[RPBE] Cu2Ag in I4/mmm, tetragonal (remark: on (001)): double-layer capacitance (RPBE) = 17.2 μF/cm², zero-charge potential calculated with the RPBE functional = -0.60 V
[RPBE] In2SbTe3 in Immm, orthorhombic (remark: on (105)): double-layer capacitance (RPBE) = 15.1 μF/cm², zero-charge potential calculated with the RPBE functional = -0.47 V
[RPBE] Pd2AgAu in R3m, rhombohedral (remark: on (0001)): double-layer capacitance (RPBE) = 15.2 μF/cm², zero-charge potential calculated with the RPBE functional = -0.06 V
[RPBE] Bi3Se4 in R-3m, rhombohedral (remark: on (0001)): double-layer capacitance (RPBE) = 12.4 μF/cm², zero-charge potential calculated with the RPBE functional = -0.35 V